InAl4P4As (space group R3m, rhombohedral), same cell size and shape as GaAl4P4As by HSE06 → calculated smallest direct gap 2.972 eV
Rb6O2ClBr (space group Cmmm, orthorhombic), same cell size and shape as K6O2ClBr by DD-PBE0 → calculated smallest direct gap 3.220 eV
MgCdSn4O6 (space group Pm, monoclinic), ε_biax = +2% in the (001) plane by DSH → calculated smallest direct gap 1.925 eV
Ca4SSe3 (space group Cmmm, orthorhombic) by HSE06 → calculated smallest direct gap 3.075 eV